CaV2O5 (Pmmn), La substituting for Ca, 1 in 4
functional: PBEsol
a: 3.591 Å
b: 11.26 Å
c-axis length: 4.898 Å
average nearest-neighbor distance at the 8-coordinate dopant site: 2.497 Å
change in average atomic volume: 1.166 %

Ba3Ca, (110) film, about 14 Å thick
functional: PBEsol
a: 6.754 Å
b: 9.373 Å
average nearest-neighbor distance ⟨d$_{NN}$⟩: 3.971 Å
vertical distance between the top and bottom atoms: 10.27 Å

Sc2IrAg (P4/mmm)
functional: SOGGA
density of states within about 0.4 eV of the Fermi energy: 0.632 states/eV per atom

(100) Cu$_2$LaP$_2$ surface (I4/mmm, tetragonal), d$_{slab}$ = 11.6 Å
functional: HISS
density of states within about 0.2 eV of the Fermi energy: 0.186 states/eV per atom

ZnCdSiGeAs$_4$ (I$\bar{4}$, tetragonal)
functional: PBEsol
formation energy per atom: -0.10 eV per atom

In6PSb5 (C2/m)
functional: MACE-MPA-0 (machine-learned potential)
remark: without LO-TO splitting
maximum zone-center phonon frequency (no LO-TO splitting): 167 cm-1

Ti$_2$TaHfSe$_8$ (Cm, monoclinic)
functional: r2SCAN+SOC
remark: doubtful: it includes the strain energy of another functional's geometry
formation energy per atom: -1.25 eV per atom

(001) CrBaO$_4$ surface (Cmcm, orthorhombic), d$_{slab}$ = 11.9 Å
functional: v2-sregTM
IP: 6.92 eV

Sn$_2$Au$_4$Sb (P2$_1$/m, monoclinic), gallium incorporated on the gold sublattice (7-fold site), substitution level 1/16
functional: PBEsol
density of states within about 0.4 eV of the Fermi energy: 0.436 states/eV per atom

Y$_8$Sb$_3$Te$_4$ (C2/m, monoclinic), bismuth incorporated on the antimony sublattice (site 1 of 2), substitution level 1/6
functional: SOGGA
remark: doubtful: it includes the strain energy of another functional's geometry
ΔE$_{sub}$: 0.62 eV

Nb3Ru5B2 (P4/mbm), neutral O interstitial, 40-atom cell
functional: r²SCAN
density of states within about 0.4 eV of the Fermi energy: 0.289 states/eV per atom

NiHf$_4$Si (P4/mcc, tetragonal), copper incorporated on the nickel sublattice, substitution level 1/4
functional: PET-OMat-S (machine-learned potential)
ΔE$_{sub}$: 0.77 eV

CoAgCl$_3$ (Cmc2$_1$, orthorhombic)
functional: r2SCAN+rVV10
remark: not the ground state
m$_h$* (harmonic average over directions): 2.402 mₑ
maximum site-projected spin moment: 2.563 Bohr magnetons

(110) CuAuSi surface (F$\bar{4}$3m, cubic), d$_{slab}$ = 8.1 Å
functional: vdW-DF3-opt1
remark: doubtful
density of states within about 0.2 eV of the Fermi energy: 0.279 states/eV per atom

(010) Be$_2$MgSe$_3$ surface (Cc, monoclinic), d$_{slab}$ = 11.5 Å
functional: HSE06
IP: 6.38 eV

(010) V$_2$NiO$_6$ surface (Amm2, orthorhombic), d$_{slab}$ = 5.3 Å
functional: PBEsol
surface energy per unit area: 0.34 J m⁻²

TiNiSi2 (P4/nmm), (100) surface, 10.7 Å film
functional: r2SCAN+rVV10
calculated VBM–CBM gap: 0.00 eV

MnCo3Al4 (P4/mmm), neutral Mn-on-Co antisite (site 1 of 2), 32-atom cell
functional: r²SCAN
remark: doubtful
density of states within about 0.4 eV of the Fermi energy: 0.369 states/eV per atom
degree of spin polarisation around E$_F$: -21.58 %
net spin magnetization integrated over the cell: 10.43 Bohr magnetons
maximum site-projected spin moment: 3.196 Bohr magnetons

Ca3Au2AgIn3 (P-62m)
functional: PET-OMat-S (machine-learned potential)
remark: without LO-TO splitting
maximum zone-center phonon frequency (no LO-TO splitting): 179 cm-1

InGa2AlP4 (P3m1), Pb substituting for In, 1 in 4
functional: r²SCAN
a: 3.930 Å
c-axis length: 13.10 Å
average nearest-neighbor distance at the 4-coordinate dopant site: 2.640 Å
change in average atomic volume: 1.170 %

Al$_2$ZnNi$_2$ (P$\bar{3}$m1, trigonal)
functional: PBEsol+DMFT
calculated VBM–CBM gap: 0.00 eV

L12 Pd$_3$Ti
functional: OFR2
density of states within about 0.4 eV of the Fermi energy: 0.792 states/eV per atom

MgP$_2$ (Pna2$_1$, orthorhombic)
functional: TASK
electron band mass: 0.53 mₑ

Zn$_4$Ag$_4$Au$_5$ (P$\bar{1}$, triclinic), neutral zinc monovacancy, 26-atom supercell
functional: LDA
density of states within about 0.4 eV of the Fermi energy: 0.299 states/eV per atom